First-principles data

With optB88-vdW//rev-vdW-DF2, we obtain for adsorbed CH3CCHC(CH3)O on Co/Si-terminated CoSi(100) (remark: the same calculation in rev-vdW-DF2 missed its lab check) a ΔEf (vs. CH4(g), H2O(g), H2(g)) of 3.99 eV.
With r²SCAN, we obtain for N on O's site in amorphous In-Zn oxide (In:Zn = 2:1) (at an O site originally bonded to In at 2.09 Å, In at 2.09 Å, In at 2.12 Å, Fermi level at the conduction band minimum, against ½N2 and ½O2) (remark: a learned potential made the glass; not checked against measurements, and a related check on crystals missed; one site in one model) an E_f (q = +1) of 4.48 eV.
With HSE, we obtain for substitutional F at the O site in a-InGaZnO with In:Ga:Zn = 1:2:1 (O site originally coordinated by two Zn (1.87, 1.91 Å) and one In (1.99 Å), Fermi level at the CBM, referenced to ½F2 and ½O2) (remark: a learned potential made the glass; not checked against measurements; one site in one model) an E_f (q = +1) of -0.55 eV.
Calculations on CFC(O)O on the (211) surface of rhodium with optB88-vdW//rev-vdW-DF2 (remark: the same calculation in rev-vdW-DF2 missed its lab check) yield a ΔE_form (ref. H2O(g), CH4(g), HF(g), H2(g)) of 3.14 eV.
With RPBE//rev-vdW-DF2, we obtain for SiHI2 on the (111) surface of molybdenum (remark: the same calculation in rev-vdW-DF2 missed its lab check; some starts fell apart, so it may be short-lived) a ΔEf (vs. HI(g), SiH4(g), H2(g)) of -3.21 eV.
Calculations on adsorbed PF on the Si-terminated (011) facet of PtSi (axes chosen so that b < a < c) with optB88-vdW//rev-vdW-DF2 (remark: the same calculation in rev-vdW-DF2 missed its lab check) yield a ΔEf (vs. HF(g), PH3(g), H2(g)) of -0.74 eV.
Calculations on the O-site N dopant in low-density a-InGaZnO4 (4.75 g/cc) (O position with first-shell In at 2.11, 2.14, 2.26 Å in the undefected host, EF at the CB minimum, (1/2)N2 and (1/2)O2 as energy references) with DD-PBE0 (remark: a learned potential made the glass; not checked against measurements, and a related check on crystals missed; a single hole may be bound too weakly; one site in one model) yield an E_f (q = 0) of 4.50 eV.
Calculations on CH3C(O)CC(CH)O adsorbed on Ir(211) with optB88-vdW//rev-vdW-DF2 (remark: the same calculation in rev-vdW-DF2 missed its lab check) yield a ΔEf (vs. CH4(g), H2O(g), H2(g)) of 4.72 eV.
Calculations on the cyclo-CCHCH2CH(O)CHCH adsorption structure on Ru(10-15) with optB88-vdW//rev-vdW-DF2 (remark: the same calculation in rev-vdW-DF2 missed its lab check) yield a ΔEf (vs. H2O(g), CH4(g), H2(g)) of 5.05 eV.
Calculations on CHCC adsorbed on the Si-terminated NiSi2(111) surface with rev-vdW-DF2 (remark: this method missed its lab check) yield a formation energy referenced to gas-phase CH4 and H2 of 5.39 eV.
With HSE, we obtain for substitutional F at the O site in a-InGaZnO with In:Ga:Zn = 3:1:1 (average of 3 sites where the defect anion has 1 In and 1 Zn neighbors, Fermi level at the CBM, relative to ½F2 and ½O2) (remark: a learned potential made the glass; not checked against measurements; the sites that gave a value needn't be typical; some sites trap no further electrons; some of its traps are shallow in r2SCAN, and may ionise in a larger cell) an E_f (q = -1) of 0.45 eV.
With HISS, we obtain for O vacancy in the vicinity of the a-InGaZnO4/a-SiO2 interface (model no. 2) (2-coordinated site (all Si) in a-SiO2, 1.7 Å away from interface 1, EF at the top of the a-InGaZnO4 valence band, μ set by molecular O2) (remark: one site in one model; includes a wider rearrangement of the stack; not converged with the cell's size; not checked against measurements) an E_f (q = +2) of 0.49 eV.
With HISS, we obtain for substitutional F at the O site in a-InGaZnO with In:Ga:Zn = 1:4:1 (averaged over sites, EF = CBM, ½F2 and ½O2 references) (remark: a learned potential made the glass; not checked against measurements; some of its traps are shallow in r2SCAN, and may ionise in a larger cell) an E_f (q = -1) of 0.30 eV.
Calculations on O_i in a-In-Ga-O (In:Ga = 1:2) (peroxide-type site, coordination in charge state 0: O_a (Ga 1.95 Å, In 2.25 Å), O_b (Ga 1.97 Å, In 2.30 Å), Fermi level: CBM, reference: ½O2) with DD-PBE0 (remark: a learned potential made the glass; not checked against measurements, and a related check on crystals missed; one site in one model) yield an E_f (q = 0) of 0.96 eV.
With HISS, we obtain for amorphous indium gallium zinc oxide (In:Ga:Zn = 1:1:4 in atomic ratio) with interstitial oxygen (at a site where it rests at charge 0 as a peroxide ion, with O bonded to Zn at 2.02 Å, Zn at 2.06 Å, In at 2.62 Å, and O bonded to Zn at 2.03 Å, Zn at 2.05 Å, Zn at 2.10 Å, Fermi level at the conduction band minimum, against ½O2) (remark: a learned potential made the glass; not checked against measurements, and a related check on crystals missed; one site in one model) an E_f (q = 0) of 0.65 eV and an E_f (q = -2) of -1.40 eV.
Calculations on O_i in a-Ga-Zn-O (Ga:Zn = 1:5) (site geometry at q = 0: peroxide, O(1)–Zn 2.03, 2.04 Å, O(2)–Zn 1.90, 2.16 Å, EF = EC, ½O2 reference) with HSE (remark: a learned potential made the glass; not checked against measurements, and a related check on crystals missed; one site in one model) yield an E_f (q = 0) of 0.90 eV and an E_f (q = -2) of -1.85 eV.
Calculations on CH3CH2CH2* on tetragonal MoSi2(110) (Mo/Si termination) with optB88-vdW//rev-vdW-DF2 (remark: the same calculation in rev-vdW-DF2 missed its lab check) yield a formation energy referenced to gas-phase CH4 and H2 of 1.34 eV.
Calculations on CH3N(CH)NH on the (111) surface of platinum with optB88-vdW//rev-vdW-DF2 (remark: the same calculation in rev-vdW-DF2 missed its lab check) yield a ΔEf (vs. CH4(g), NH3(g), H2(g)) of 2.99 eV.
With RPBE//rev-vdW-DF2, we obtain for Mo(HN(CH3)2)(N(CH3)2)2(NH) adsorbed on Mo/N-terminated β-Mo2N(001) (remark: the same calculation in rev-vdW-DF2 missed its lab check) an energy of formation from Mo(s), CH4(g), NH3(g) and H2(g) of 6.63 eV.
Calculations on CH3CHCHC adsorbed on the Al-terminated Al3Ti(110) surface with r2SCAN+rVV10//rev-vdW-DF2 (remark: the same calculation in rev-vdW-DF2 missed its lab check) yield a formation energy referenced to gas-phase CH4 and H2 of 4.41 eV.
Calculations on amorphous indium gallium zinc oxide (In:Ga:Zn = 3:1:2 in atomic ratio) with interstitial fluorine (fluoride site at q = -1, bond lengths F–Zn 2.02 and 2.07 Å, F–In 2.31 Å, EF at the CBM, relative to ½F2) with HSE (remark: a learned potential made the glass; not checked against measurements; one site in one model) yield an E_f (q = -1) of -2.90 eV.
Calculations on ZnCl on the (111) surface of nickel with optB88-vdW//rev-vdW-DF2 (remark: the same calculation in rev-vdW-DF2 missed its lab check) yield a formation energy (reference species: Zn(s), HCl(g), H2(g)) of -1.64 eV.
Calculations on interstitial H near SiO2 on polar GaN faces (3.9 Å into the amorphous SiO2 from interface 2, the N face, (000-1), of GaN against SiO2, bonded to 1 O at charge +1, bonded to 1 Ga at charge -1, Fermi level at the VBM of GaN, against H2 molecules) with HISS (remark: one site in one model; not checked against measurements) yield an E_f (q = +1) of -3.33 eV.
Calculations on interstitial O near the interface of Al2O3 on GaN(0001) (3.1 Å into the amorphous Al2O3 from interface 1, the Ga face, (0001), of GaN against Al2O3, bonded to 2 Al + 1 O at charge 0, bonded to 3 Al at charge -2, Fermi level at the VBM of GaN, against O2 molecules) with HSE (remark: one site in one model; not checked against measurements) yield an E_f (q = 0) of 0.91 eV, an E_f (q = -1) of 2.20 eV and an E_f (q = -2) of 2.99 eV.
Calculations on CH3N adsorbed on the Si-terminated CoSi2(111) surface with rev-vdW-DF2 (remark: this method missed its lab check) yield a ΔEf (vs. CH4(g), NH3(g), H2(g)) of 1.09 eV.
With r2SCAN+rVV10//rev-vdW-DF2, we obtain for CH3C(C)N adsorbed on Co(0001) (remark: the same calculation in rev-vdW-DF2 missed its lab check) a ΔEf (vs. CH4(g), NH3(g), H2(g)) of 4.15 eV.
Calculations on F on O's site in amorphous Ga-Zn oxide (Ga:Zn = 5:1) (at an O site originally bonded to Ga at 1.87 Å, Ga at 1.93 Å, Ga at 1.95 Å, Fermi level at the conduction band minimum, against ½F2 and ½O2) with HSE06 (relaxed in HSE06) (remark: a learned potential made the glass; not checked against measurements; one site in one model) yield an E_f (q = -1) of 0.09 eV.
With optB88-vdW//rev-vdW-DF2, we obtain for CH3CH(CH3)NC(CH2)NC(CH3)CH3 adsorbed on Ni/Si-terminated NiSi(111) (remark: the same calculation in rev-vdW-DF2 missed its lab check) a ΔEf (vs. CH4(g), NH3(g), H2(g)) of 5.70 eV.
Calculations on oxygen vacancy in amorphous indium–zinc oxide (In:Zn atomic ratio 1:1) (O site with 1 In + 3 Zn neighbours, averaged over 6 sites, EF = CBM, ½O2 reference) with HSE (remark: a learned potential made the glass; not checked against measurements; some of its traps are shallow in r2SCAN, and may ionise in a larger cell) yield an E_f (q = 0) of 3.25 eV.
With HSE06 (relaxed in HSE06), we obtain for Cl_i in a-In-Ga-O (In:Ga = 3:1) (at a site where it rests at charge -1 as a chloride ion, with Cl bonded to In at 2.47 Å, In at 2.64 Å, Ga at 2.69 Å, Fermi level at the conduction band minimum, against ½Cl2) (remark: a learned potential made the glass; not checked against measurements; one site in one model) an E_f (q = -1) of 0.44 eV.